[DD-PBE0 on HSE06 geometries] ordered Hf₀.₅Zr₀.₅O₂ in Pc, W_Hf–Si_Hf, polar orthorhombic phase, Hf and Zr in alternate (001) planes, charge -1, spin 3/2, about C1 symmetry, nucleus: Si with 4 O at 1.65 to 1.68 Å, part of the defect, 3.91 Å from the atom with the most spin: spin-up minus spin-down electron count in the atom's Voronoi cell = 0.001 electrons